Simulation summary

Calculations on the aqueous conversion of [Hf(C2H5O2)(OH)3(H2O)] (distorted octahedral, singlet, ligand bound by 1 alcohol O and 1 alcohol OH, protonated at coordinated alcohol O) to [Hf(C2H6O2)(OH)4(H2O)] (octahedral, singlet, ligand bound by 1 alcohol OH, protonated at alcohol O and coordinated alcohol O) (balanced by liquid water; ligand, in any protonation state: ethylene glycol) with ωB97M-V/SMD//B3LYP-D4 with no outer waters (remark: not checked against measurements) yield a standard free energy change ΔG° at 25 °C of 13.6 kJ/mol.
With LC-ωPBE-D3(BJ)/SMD//B3LYP-D4 with no outer waters, we obtain for the aqueous conversion of [Zn(C5H8NO2)(H2O)4]⁺ (octahedral, singlet, ligand bound by 1 amine N and 1 carboxyl O) to [Zn(C5H8NO2)(H2O)3]⁺ (trigonal bipyramidal, singlet, ligand bound by 1 amine N and 1 carboxyl O) (balanced by liquid water; ligand, in any protonation state: L-prolinate) (remark: not checked against measurements) a standard free energy change ΔG° at 25 °C of -3.4 kJ/mol.
With ωB97M-V/SMD//B3LYP-D4 with no outer waters, we obtain for the aqueous conversion of [Cu(C5H7NO4)(H2O)3] (square pyramidal, doublet, ligand bound by 1 amine N and 1 carboxyl O) to [Cu(C5H7NO4)(H2O)2] (square pyramidal, doublet, ligand bound by 1 amine N and 2 carboxyl O) (balanced by liquid water; ligand, in any protonation state: L-glutamate) (remark: not checked against measurements) a standard free energy change ΔG° at 25 °C of 1.3 kJ/mol.
With ωB97M-V/SMD//B3LYP-D4 with no outer waters, we obtain for the aqueous conversion of [Co(C6H5N3)(H2O)5]³⁺ (octahedral, singlet, ligand bound by 1 ring N, protonated at ring N) to [Co(C6H5N3)(H2O)5]³⁺ (octahedral, quintet, ligand bound by 1 ring N, protonated at ring N) (ligand, in any protonation state: benzotriazole) (remark: not checked against measurements) a standard free energy change ΔG° at 25 °C of 6.6 kJ/mol.
Calculations on the aqueous conversion of [Fe(C3H5NO2S)(H2O)3]⁺ (octahedral, sextet, ligand bound by 1 amine N, 1 carboxyl O and 1 thiol S) to [Fe(C3H5NO2S)(H2O)4]⁺ (octahedral, sextet, ligand bound by 1 carboxyl O and 1 thiol S) (balanced by liquid water; ligand, in any protonation state: L-cysteinate) with ωB97M-V/SMD//B3LYP-D4 with no outer waters (remark: not checked against measurements; a ligand is largely a radical, so the oxidation state is only formal) yield a standard free energy change ΔG° at 25 °C of 25.8 kJ/mol.
Calculations on the aqueous conversion of [Zn(NH3)(H2O)5]²⁺ (octahedral, singlet) to [Zn(NH3)(H2O)3]²⁺ (tetrahedral, singlet) (equation balanced using liquid H2O) with PBE0-D3(BJ)/SMD//B3LYP-D4 with no outer waters (remark: not checked against measurements) yield a standard free energy change ΔG° at 25 °C of 13.9 kJ/mol.
Calculations on the aqueous conversion of [Si(C2O4)2(OH)(H2O)]⁻ (octahedral, singlet, ligand bound by 4 carboxyl O) to [Si(C2HO4)(C2O4)(OH)2]⁻ (trigonal bipyramidal, singlet, ligand bound by 3 carboxyl O, protonated at carboxyl O) (balanced by liquid water; ligand, in any protonation state: oxalate) with ωB97M-V/SMD//B3LYP-D4 with no outer waters (remark: not checked against measurements) yield a standard free energy change ΔG° at 25 °C of 11.3 kJ/mol.
Calculations on the aqueous conversion of [TiO(NH3)(H2O)4]²⁺ (octahedral, singlet) to [TiO(NH3)(H2O)5]²⁺ (pentagonal bipyramidal, singlet) (equation balanced using liquid H2O) with r2SCAN-D4/SMD//B3LYP-D4 with no outer waters (remark: not checked against measurements) yield a standard free energy change ΔG° at 25 °C of 23.4 kJ/mol.
Calculations on the aqueous conversion of [Co(C2H4O7P2)(H2O)3]⁻ (octahedral, quintet, ligand bound by 1 alcohol O and 2 phosphoryl O, protonated at phosphoryl O) to [Co(C2H4O7P2)(H2O)2]⁻ (trigonal bipyramidal, quintet, ligand bound by 1 alcohol O and 2 phosphoryl O, protonated at phosphoryl O) (balanced by liquid water; ligand, in any protonation state: 1-hydroxyethane-1,1-diphosphonate) with r2SCAN-D4/SMD//B3LYP-D4 with no outer waters (remark: not checked against measurements; a ligand is largely a radical, so the oxidation state is only formal) yield a standard free energy change ΔG° at 25 °C of 17.0 kJ/mol.
Calculations on the aqueous conversion of [CoF3(H2O)2]⁻ (trigonal bipyramidal, quartet) to [CoF3(H2O)]⁻ (tetrahedral, quartet) (equation balanced using liquid H2O) with LC-ωPBE-D3(BJ)/SMD//B3LYP-D4 with no outer waters (remark: not checked against measurements) yield a standard free energy change ΔG° at 25 °C of -14.8 kJ/mol.
With PBE0-D3(BJ)/SMD//B3LYP-D4 with no outer waters, we obtain for the aqueous conversion of [In(H2PO2)(H2O)5]²⁺ (octahedral, singlet, ligand bound by 1 O) to [In(H2PO2)(H2O)6]²⁺ (pentagonal bipyramidal, singlet, ligand bound by 1 O) (balanced by liquid water; ligand, in any protonation state: hypophosphite) (remark: not checked against measurements) a standard free energy change ΔG° at 25 °C of 28.5 kJ/mol.
Calculations on the aqueous conversion of [MoO2(C6H7O7)(OH)] (distorted octahedral, singlet, ligand bound by 1 alcohol O and 2 carboxyl O, protonated at carboxyl O ×3) to [MoO(C6H6O7)(OH)2] (octahedral, singlet, ligand bound by 1 alcohol O and 2 carboxyl O, protonated at carboxyl O ×2) (balanced by liquid water; ligand, in any protonation state: citrate) with r2SCAN-D4/SMD//B3LYP-D4 with no outer waters (remark: not checked against measurements) yield a standard free energy change ΔG° at 25 °C of -0.1 kJ/mol.